DFT results

Mg3HfNi4 (No. 123), (110)-oriented surface, d_slab = 6.5 Å | r2SCAN meta-GGA | work function: 4.2 eV
Nb4WC2N3 (No. 187), molybdenum atom occupying a tungsten lattice site (Mo_W), 1 of 4 replaced | HSE06 hybrid DFT | substitution energy: 0.0 eV
CuMnBiSe3 (No. 11), (010)-oriented surface, d_slab = 7.9 Å | r2SCAN meta-GGA (remark: not the ground state) | largest spin moment on one atom: 4.416 μB
SrCa5Ag6 (No. 10), neutral calcium vacancy (V_Ca) (site 2 of 3), 24-site supercell, all Δμ = 0 relative to the elemental phases | OFR2 (remark: doubtful: it includes the strain energy of another functional's geometry) | formation energy: 0.7 eV
Y6In2C (Fm-3m), (111) surface, 16.8 Å film | r2SCAN meta-GGA | density of states within about 0.2 eV of the Fermi level: 0.688 states/eV per atom
Mn2Fe (No. 15) | r2SCAN meta-GGA | shortest distance between two atoms: 2.339 Å
ScZnIn2, (001) film, about 7 Å thick ({0001} on the underlying hexagonal axes) | DFT (PBEsol) (remark: doubtful) | density of states within about 0.2 eV of the Fermi level: 0.679 states/eV per atom
Sr2La2O5 (No. 64), barium atom occupying a lanthanum lattice site (Ba_La), 1 of 8 replaced | TM (remark: doubtful: the moment doesn't fit the electron count, so bands are partly filled on this k-mesh) | net spin moment of the cell: 0.800 μB | largest spin moment on one atom: 0.093 μB
MoNi3 (No. 194), cobalt atom occupying a molybdenum lattice site (Co_Mo), 1 of 6 replaced | r2SCAN meta-GGA | density of states within about 0.4 eV of the Fermi level: 0.852 states/eV per atom | spin polarisation near the Fermi level: -6.38 % | largest spin moment on one atom: 1.990 μB
Sc6Zr2Ag, (10-10)-oriented film, ~15 Å thick, indexed on the ordered crystal's axes | HSEsol | work function: 3.7 eV
K2NaI3 (No. 71), neutral sodium vacancy (V_Na), 30-atom supercell | r2SCAN meta-GGA | mean outward shift of the defect site's first shell of neighbours: 0.224 Å | largest shift of a host atom: 0.372 Å
Hf2Zr2S3Se5 (No. 1), neutral sulfur vacancy (V_S) (site 3 of 3), 24-site supercell, all Δμ = 0 relative to the elemental phases | rVV10 | formation energy: 4.2 eV
Cd4HgS3Se2 (No. 44), (010)-oriented surface, d_slab = 10.5 Å | HSE06 hybrid DFT | surface energy: 0.3 J/m²
CaMgPd (No. 62), (100)-oriented surface, d_slab = 14.5 Å | DFT-LDA | work function: 4.0 eV
Sr4Bi2Sb (No. 122), gallium atom occupying an antimony lattice site (Ga_Sb), 1 of 4 replaced | r2SCAN meta-GGA | density of states within about 0.4 eV of the Fermi level: 0.266 states/eV per atom
CaAuP (No. 194), arsenic atom occupying a phosphorus lattice site (As_P), 1 of 8 replaced | TM | substitution energy: 0.0 eV
Ba3Mg2Cu2Sb4 (P-3m1), Bi substituting for Sb (4-fold site), 1 in 16 | AM05 (remark: doubtful: it includes the strain energy of another functional's geometry) | substitution energy: 0.4 eV
Ba4Ta2O9 (P63/m) | r²SCAN0 | calculated widest gap near the Fermi level: 6.643 eV | calculated gap between filled and empty levels: 6.643 eV
CrRh2Ni5 (No. 55) | rVV10 | density of states within about 0.4 eV of the Fermi level: 1.510 states/eV per atom
TiRuAl5 (No. 123) | r²SCAN+rVV10 | density of states within about 0.4 eV of the Fermi level: 0.398 states/eV per atom
ZrTaNi2Ge4 (No. 99) | PET-OMat-S (machine-learned potential) | volume: 16 Å³ per atom
BaPdGa, (110)-oriented film, ca. 10 Å thick, in the ordered crystal's own setting, outermost Ba sites occupied by Ca | r2SCAN meta-GGA | work function: 2.6 eV
BaPdSi3 (I4mm), (100) surface, 6.6 Å film | HISS (remark: doubtful: it includes the strain energy of another functional's geometry) | surface energy: 0.8 J/m²
CrMoAs2 (No. 26), (110)-oriented surface, d_slab = 11.6 Å | SevenNet-0 (machine-learned potential) | surface energy: 0.8 J/m²